First-principles data

[DFT-r2SCAN] MgIn2Sn6 (space group C2/m): number of 5p electrons per tin atom in filled states = 2.7, occupied Sn 5p band center relative to the Fermi level = -2.85 eV
[DFT-r2SCAN] CaIr3Ga2 (space group P6/mmm): formation energy from the elements = -0.55 eV/atom